DFT results

crystal & space group & method & remark & enthalpy of formation [eV per atom] \\
\hline
ordered Mg$_{0.2}$Hg$_{0.8}$Se & I-4m2, tetragonal & r2SCAN & - & -0.49 \\
Hf$_{3}$Zn$_{2}$Sn & P4/mmm, tetragonal & LAK & - & -0.09 \\
LaInOTe$_{2}$ & Aem2, orthorhombic & GAM & doubtful: it includes the strain energy of another functional's geometry & -1.26 \\
Cu3AlS4 & I-42m & r2SCAN & - & -0.65 \\